| formula | space group | functional | remark | energy relative to the composition-weighted average of Ta3Ru4Al and Ta3Ir4Al in their P4/mmm forms [meV per atom] |
|---|---|---|---|---|
| Ta6Ir5Ru3Al2 | I4mm | PET-OMat-S (machine-learned potential) | doubtful: the cell and its end members may not have kept one structure | 23.11 |